First-principles data

We ran PET-OMAD-S (machine-learned potential) on substitutional Mo on the Nb site (MoNb) in a sheet of PdNb2Te6 (palladium niobium telluride) (1 in 6) and found that its substitution energy is 0.98 eV.

We ran DFT-PBEsol on a (11-20) slab of ordered AlP0.75As0.25 [P3m1] (9.7 Å film) and found that its electron affinity is 4.00 eV.

When Ba2SrSn2Sb4 [C2/m] is calculated with DFT (LDA), the density of states within about 0.4 eV of the Fermi level is 0.284 states/eV per atom.

When HfMoGe (hafnium molybdenum germanide) [Pnma] is calculated with SevenNet-0 (machine-learned potential), the energy of formation is -0.62 eV/atom.

We ran r²SCAN+SOC on the Nb-Ga compound NbGa [I41/amd] and found that its theoretical band gap is 0.00 eV.

We ran DFT (LDA) on SrNi2Sb2 (strontium nickel antimonide) [P4/nmm] and found that its density of states within about 0.4 eV of the Fermi level is 0.594 states/eV per atom.

We ran PET-OMAD-S (machine-learned potential) on the (110) surface of IrPtGe4 [I41/amd] (4.2 Å film) and found that its surface energy is 1.01 J/m2.

We ran hybrid DFT (HSE06) on MgHg2Te3 (magnesium mercury telluride) [Imm2] and found that its lattice constant a is 4.631 Å, its lattice constant b is 13.84 Å, its lattice constant c is 6.514 Å, its density is 6.428 g/cm³, its mean distance to the nearest neighbour is 2.812 Å and its shortest distance between two atoms is 2.795 Å.

We ran hybrid DFT (HSE06) on a (110) slab of Pd-Au-Sn compound PdAu2Sn4 [C2/m] (3.9 Å film) and found that its theoretical band gap is 0.00 eV.

We ran SevenNet-0 (machine-learned potential) on the (110) surface of RuCoGaGe [F-43m] (10.4 Å film) and found that its surface energy is 1.01 J/m2.

We ran DFT (r2SCAN) on a (110) slab of Ge1 Mo1 Si1 [P4/mmm] (9.2 Å film) and found that its surface energy is 2.03 J/m2.

We ran r²SCANh on substitutional H on the O site (H_{O}) (4-fold site) in YVO3 (yttrium vanadium oxide) [Pnma] (1 in 24) and found that its theoretical gap between filled and empty levels is 0.564 eV, its net spin moment of the cell is 17 μB and its largest spin moment on one atom is 1.873 μB.

When substitutional Mg on the Ta site (MgTa) (site 3 of 3) in 4Ha-tantalum diselenide (1 in 16) is calculated with optPBE-vdW, the density of states within about 0.4 eV of the Fermi level is 0.633 states/eV per atom.

When a (100) slab of Au-In-Bi compound AuIn8Bi2 [C2/m] (8.5 Å film) is calculated with DFT-PBEsol, the mean distance to the nearest neighbour is 2.953 Å, the distance between the film's outermost nuclei is 6.498 Å and the shortest distance between two atoms is 2.866 Å.

We ran r²SCAN+SOC on neutral H in an interstitial position (H_{i}) in HfTa4Nb2C7 (hafnium tantalum niobium carbide) [P-1] (28-atom cell, from the pure elements) and found that its defect formation energy is 1.76 eV.

When a (001) slab of Eu-Ga compound EuGa [C2/m] (10.5 Å film) is calculated with DFT-PBEsol, the work function is 2.89 eV.

When neutral F in an interstitial position (F_{i}) in SrRuCoO6 (strontium ruthenium cobalt oxide) [P312] (27-atom cell) is calculated with DFT (r2SCAN) (remark: doubtful), the largest shift of a host atom is 0.407 Å.

We ran MACE-MPA-0 (machine-learned potential) on the Mn-In compound Mn8In [I4/mmm] and found that its elastic constant C44 is 95.96 GPa, its highest zone-centre vibration of the computed cell is 250.1 cm⁻¹, its Poisson's ratio (Hill average) is 0.306, its longitudinal speed of sound in a polycrystal is 5.271 km/s, its transverse speed of sound in a polycrystal is 2.788 km/s and its elastic Debye temperature is 401.6 K.

We ran DFT (r2SCAN) on a (10-10) slab of Sc-Ti-Ir compound ScTiIr [P-62m] (9.4 Å film) and found that its density of states within about 0.2 eV of the Fermi level is 1.117 states/eV per atom.

When substitutional N on the O site (NO) (site 4 of 4) in B2 Ga2 O7 Sr1 [Cmcm] (3.57% N) is calculated with DFT-PBEsol, the net spin moment of the cell is 1 μB and the largest spin moment on one atom is 0.443 μB.

When substitutional Co on the Cu site (CoCu) (2-fold site) in copper antimony disulfide [P-1] (1 in 8) is calculated with hybrid DFT (HSE06) (remark: doubtful: it includes the strain energy of another functional's geometry), the substitution energy is 1.13 eV.

When a (010) slab of Y5HfN6 (yttrium hafnium nitride) [C2/m] (15.2 Å film) is calculated with PET-OMAD-S (machine-learned potential), the surface energy is 2.03 J/m2.

We ran DFT (r2SCAN) on Sr3AuIn3Ge2 (strontium gold indium germanide) [P-62m] and found that its density of states within about 0.2 eV of the Fermi level is 0.218 states/eV per atom.

When As1 Li2 Se4 Tl1 [I-42m] is calculated with DFT (r2SCAN), the elastic constant C33 is 27.96 GPa, the elastic constant C44 is 12.26 GPa, the highest zone-centre vibration of the computed cell is 306.5 cm⁻¹, the Poisson's ratio (Hill average) is 0.290, the longitudinal speed of sound in a polycrystal is 2.963 km/s and the transverse speed of sound in a polycrystal is 1.612 km/s.

When LaPtSi2 (lanthanum platinum silicide) [Cmcm] is calculated with PET-MAD-S 1.6 (machine-learned potential), the bulk modulus is 100 GPa.

When a (100) slab of LaPdSb2 (lanthanum palladium antimonide) [P4/nmm] (4.5 Å film) is calculated with DFT-PBEsol, the work function is 4.09 eV.

We ran hybrid DFT (HSE06) on a neutral C-on-S antisite (next to 6 Ti) in ZrTi3C2S2 [P3m1] (32-atom cell) and found that its density of states within about 0.4 eV of the Fermi level is 0.235 states/eV per atom.

We ran DFT (r2SCAN) on a (100) slab of Cs3TaO4 (cesium tantalum oxide) [I-42m] (6.1 Å film) and found that its electron affinity is 0.48 eV.

When germanium monoxide [Pca21] is calculated with r²SCAN+rVV10, the lattice constant a is 5.054 Å, the lattice constant b is 5.269 Å, the lattice constant c is 4.739 Å, the density is 4.665 g/cm³, the mean distance to the nearest neighbour is 1.918 Å and the mean spacing of the layers is 5.269 Å.

We ran HSEsol on a neutral In vacancy (next to 1 Hg, 2 Se and 3 Te) in In4HgSeTe2 [P2/m] (32-atom cell) and found that its density of states within about 0.4 eV of the Fermi level is 0.313 states/eV per atom.

When a (010) slab of ZnBi2O4 (zinc bismuth oxide) [C2/m] (5.1 Å film) is calculated with SevenNet-l3i5 (machine-learned potential), the surface energy is 0.61 J/m2.

We ran DFT-PBEsol on As13 Br2 La26 Te11 [P1] (far pair) and found that its density of states within about 0.4 eV of the Fermi level is 0.509 states/eV per atom and its interaction energy of the pair (negative for attraction) is -0.004 eV.